Pb₄SnS₅ (lead tin sulfide) (space group I4/m), (100)-oriented surface, 13.9 Å slab / HISS+SOC / electron affinity (EA) 4.19 eV